{"compound": "Si", "space_group": "Fd-3m", "system": "ordered C-for-Si substitution (1 per 32 Si sites), charge-neutral Si31C cell with I-43m symmetry, sheared on the (111) plane in the [11-2] direction, remaining stresses relaxed to zero", "method": "DFT-r2SCAN", "volume change (at 1.4% shear strain) [%]": 0.0, "volume change (at 3.5% shear strain) [%]": 0.0, "volume change (at 7% shear strain) [%]": -0.1, "volume change (at 10.5% shear strain) [%]": -0.3, "volume change (at 14% shear strain) [%]": -0.6, "volume change (at 17.5% shear strain) [%]": -1.1}